DFT results

TiMo₂Al [No. 216], Ni_Al center, site fraction 1/16 by r2SCAN+rVV10 (remark: doubtful) → ΔE_sub -0.04 eV
La₂RuSi(112̄0) surface [No. 160], 10.4-Å-thick slab by DFT-PBEsol → WF 3.21 eV
Mn₄Ga₄AlIn₃ [No. 44] by DFT-PBEsol (remark: not the ground state) → electronic density of states near the Fermi level (within about 0.4 eV) 0.608 states/eV per atom, DOS spin polarization near EF -8.20 %, Hill shear modulus 60.60 GPa, polycrystalline Young's modulus (Hill) 148.1 GPa, highest phonon frequency at q = 0 for the cell used in the calculation 338.8 cm⁻¹, maximum site-projected spin moment 1.757 μB
SnSi₅N₈ [No. 6], In_Si center (site 5 of 5), site fraction 1/10 by r2SCANh → calculated largest energy gap near the Fermi level 2.778 eV, calculated electronic gap between occupied and empty levels 0.587 eV, total spin moment per cell 1 μB, maximum site-projected spin moment 0.480 μB
CsUCuS₃ [No. 63], N_S center (6-fold site), site fraction 1/18 by SOGGA → ΔE_sub 0.65 eV
SrCu₂In₅(001) surface [No. 12], 12.1-Å-thick slab by DFT-r2SCAN → surface energy per unit area 0.70 J/m2
Cd₂SeTe [No. 8] by DFT-r2SCAN → calculated largest energy gap near the Fermi level 0.936 eV, calculated electronic gap between occupied and empty levels 0.936 eV
LaCu₂Zn₂ [No. 139], neutral V_Zn center, 25 atoms per supercell by DFT-PBEsol → electronic density of states near the Fermi level (within about 0.4 eV) 0.603 states/eV per atom
Sc2Zr3N4 [P-3m1], (10-10) surface, 11.1 Å film by r2SCAN+D3(BJ)-ATM → surface energy per unit area 2.85 J/m2
GdCuO3 [Pnma] by DFT-PBEsol → ΘD (elastic) 395.5 K
BaAgF₆(010) surface [No. 12], 7.7-Å-thick slab by DFT-HSE06 → electronic density of states near the Fermi level (within about 0.2 eV) 0.270 states/eV per atom
SrAuZn₃ [No. 107] by DFT (LDA) → electronic density of states near the Fermi level (within about 0.4 eV) 0.493 states/eV per atom